First-principles data

Q: What does r2SCAN+rVV10 give for RbGdHgS₃ (Cmcm)?
A: The formation energy is -1.49 eV per atom.